DFT results

Crystal, System, Functional, Remark, Isotropic ⁶⁹Ga hyperfine coupling a [MHz], Axial ⁶⁹Ga hyperfine coupling b (A∥ = a + 2b) [MHz]
α-gallium nitride, "Mn on the Ga site neighboring a N vacancy, charge +1, spin 2, about Cs symmetry, nucleus: Ga with 4 N at 1.94 to 1.96 Å, 3.13 Å from the atom with the most spin, mean of 2 alike", hybrid DFT (HSE06), the isotropic part lacks core polarization, 16.0, 1.10
monoclinic gallium oxide, "Fe on the Ga site neighboring Zn on the Ga site, charge +1, spin 3/2, on the Ga site with 4 O at a mean 1.84 Å and the Ga site with 6 O at a mean 2.00 Å, about C1 symmetry, nucleus: Ga with 6 O at 1.91 to 2.11 Å, 3.09 Å from the atom with the most spin", PBEsol on HSE06 geometries, the ground state is unsure; the isotropic part lacks core polarization, 7.62, 1.10
cubic gallium arsenide, "Mn on the Ga site, charge -1, spin 5/2, about Td symmetry, nucleus: Ga with 4 As at 2.42 to 2.47 Å, 4.02 Å from the atom with the most spin, mean of 12 alike", r²SCAN on HSE06 geometries, the isotropic part lacks core polarization; in a test radical the isotropic part was over 25% off the all-electron value, 15.5, 0.66